Simulation summary

crystal  space group  method  result  experimental value
ThMnNiGe$_{2}$  I-4m2  r2SCAN  V/N 17.8 Å3/atom  -
Na2Al2Sb2O7  P321  PBE  formation enthalpy -2.08 eV atom⁻¹  -
MgAl2Se4  R-3m  HSE06  calculated direct band gap 2.08 eV; ρ$_{calc}$ 3.67 g/cm3; energy relative to the most stable decomposition products 28 meV per atom  -
FeB-type manganese monoboride  Pnma  PBE  formation enthalpy -0.48 eV atom⁻¹  formation enthalpy = -75.3 kJ/mol (298 K)
CoFeCl$_{5}$  C2/m  r2SCAN+U  calculated direct band gap 2.06 eV  -
Cr$_{5}$O$_{8}$  P-1  r2SCAN  calculated energy gap 0.00 eV  -
K$_{2}$PoO$_{3}$  P31m  HSE06  magnetization M 0.00 μB/atom  -
Mn5F12  P312  r2SCAN+U  formation enthalpy -2.83 eV atom⁻¹  -
LiSc(CO$_{3}$)$_{2}$  R-3  HSE06  formation enthalpy -2.19 eV atom⁻¹  -
PrScSi  I4/mmm  PBE  ρ$_{calc}$ 4.77 g/cm3; energy relative to the most stable decomposition products 8 meV per atom; electronic DOS g(E$_{F}$) 0.92 per eV per atom  -
RbCoF$_{4}$  P4/mbm  r2SCAN+U  magnetization M 0.00 μB/atom  -
ZnAs$_{2}$ (zinc diarsenide)  I4$_{1}$22  AFQMC on cohesion (with the RPA's size correction)  E$_{coh}$ (AFQMC) 2.51 eV atom⁻¹; proportion of the cohesion energy arising from correlation effects 69 %  -